First-principles data

ScTl2SbTe4 (P2/m), Pb substituting for Tl (site 1 of 2), 1 in 8
functional: MS1
remark: doubtful: it includes the strain energy of another functional's geometry
substitution energy E_sub: 0.6 eV

orthorhombic Zr3MoSi2 (Pmc2_1, No. 26), substitutional Cr on the Mo site, substitution level 1/4
functional: r²SCAN
remark: doubtful: it includes the strain energy of another functional's geometry
substitution energy E_sub: 1.0 eV

orthorhombic La2CuSbS5 (Ima2, No. 46), substitutional P on the Sb site, substitution level 1/4
functional: GGA-PBEsol
remark: doubtful: it relaxed to a cell whose proportions differ from the given one's by over 8%
substitution energy E_sub: 0.4 eV

tetragonal Mg2Pd5P2 (P4/mmm, No. 123), substitutional Li on the Pd site (14-fold site), substitution level 1/20
functional: r²SCAN-L
remark: doubtful: it includes the strain energy of another functional's geometry
substitution energy E_sub: 0.2 eV

hexagonal Y5Si3 (P6_3/mcm, No. 193), substitutional Pb on the Si site, substitution level 1/12
functional: GGA-PBEsol
substitution energy E_sub: 0.5 eV

cubic ZrNbMn2 (Fm-3m, No. 225), substitutional Ta on the Nb site, substitution level 1/8
functional: r²SCAN
substitution energy E_sub: -0.2 eV

V7Pt (I4/mmm), Nb substituting for V (next to 4 Pt and 10 V), 1 in 28
functional: PET-OMat-S (machine-learned potential)
substitution energy E_sub: 0.2 eV

In3NP2 (I-4m2), Fe substituting for In (next to 2 N and 2 P), 1 in 15
functional: r²SCAN
substitution energy E_sub: 0.9 eV

monoclinic In4HgSeTe2 (P2/m, No. 10), substitutional Sb on the Hg site, substitution level 1/4
functional: PET-OMat-S (machine-learned potential)
substitution energy E_sub: 0.1 eV

cubic Ti3Ga2N (P4_132, No. 213), substitutional P on the N site, substitution level 1/4
functional: optB88-vdW
remark: doubtful: it includes the strain energy of another functional's geometry
substitution energy E_sub: 2.5 eV

monoclinic ZrTi4 (C2/m, No. 12), substitutional Sc on the Ti site, substitution level 1/24
functional: GGA-PBEsol
substitution energy E_sub: 0.2 eV

rhombohedral MgBiO3 (R3, No. 146), substitutional Lu on the Mg site (site 2 of 2), substitution level 1/8
functional: r²SCAN
substitution energy E_sub: -2.4 eV

β-MgMoO4 (C2/m), Au substituting for Mg (site 2 of 2), 1 in 4
functional: HSE06
substitution energy E_sub: 8.0 eV

tetragonal HfRu2Si2 (I4/mmm, No. 139), substitutional Ga on the Si site, substitution level 1/10
functional: HSE06
substitution energy E_sub: 1.5 eV

NaCl-type gallium mononitride, substitutional Cr on the Ga site, substitution level 1/27
functional: GGA-PBEsol
substitution energy E_sub: -0.5 eV

monoclinic In6N2P3As (Cm, No. 8), substitutional Sb on the As site, substitution level 1/4
functional: GGA-PBEsol
substitution energy E_sub: 0.5 eV

trigonal Ti2Sn3S6Se4 (P3m1, No. 156), substitutional As on the Se site (site 1 of 4), substitution level 1/12
functional: LDA
remark: doubtful: it includes the strain energy of another functional's geometry
substitution energy E_sub: 1.4 eV

HfPd4Al3 (R-3m), Zr substituting for Hf, 1 in 4
functional: HSE06
substitution energy E_sub: 0.0 eV

PdGeS3 (C2/m), Ga substituting for Ge, 1 in 6
functional: HSE06
remark: doubtful: it includes the strain energy of another functional's geometry
substitution energy E_sub: 0.7 eV

orthorhombic TiSi4C5 (Imm2, No. 44), substitutional B on the C site (next to 4 Si), substitution level 1/25
functional: PET-MAD-S 1.6+D3(BJ) (machine-learned potential)
substitution energy E_sub: 1.8 eV

CoPd2Ni (P-6m2), Au substituting for Ni, 1 in 9
functional: r²SCAN
substitution energy E_sub: -0.3 eV

tetragonal ZrTa2Si2 (P4/mbm, No. 127), substitutional Hf on the Zr site, substitution level 1/6
functional: r²SCAN
substitution energy E_sub: -0.1 eV

tetragonal MoOBr4 (I4, No. 79), substitutional Cl on the O site, substitution level 1/5
functional: HSE06
remark: doubtful: it includes the strain energy of another functional's geometry
substitution energy E_sub: 2.2 eV

tetragonal Sc2PdAu (P4/mmm, No. 123), substitutional Hf on the Sc site, substitution level 1/16
functional: SOGGA11
remark: doubtful: it includes the strain energy of another functional's geometry
substitution energy E_sub: 0.4 eV